Task: estimate the MACE-MPA-0 (machine-learned potential) result for Hf2PdN (Cmcm) (+3% uniaxial strain along [100]).
Answer: strain energy per atom 8.647 meV per atom and uniaxial stress (tension positive) 6.090 GPa

Q: What does PBEsol give for alpha-Ga4GeO8 (-1.5% axial strain in the [010] direction)?
A: The strain energy per atom is 2.367 meV per atom and the uniaxial stress (tension positive) is -4.469 GPa.

Task: estimate the r²SCAN result for tetragonal Fe5Pt4Ni (P4/mmm, no. 123) (-1.5% axial strain in the [001] direction) (remark: doubtful).
Answer: strain energy per atom 1.943 meV per atom

Q: What does r²SCAN give for tetragonal Ta5Mn4Ir (P4/mmm, no. 123) (-1.2% axial strain in the [110] direction)?
A: The strain energy per atom is 1.416 meV per atom and the uniaxial stress (tension positive) is -2.476 GPa.